DFT results

r2SCAN+rVV10 run on amorphous WO3 with 4.1 OH per nm² (a model of tungsten's native oxide), (1,3-cyclohexadiene)(p-cymene)ruthenium adsorbed, 1.46 nm² cell (remark: an electron probably moves on adsorption; one patch of a glass that a learned potential made; the adsorbed molecule is an ion) finished: shortest distance from the molecule's C to the surface's H = 2.24 Å, net Bader charge of the adsorbed molecule = 0.43 e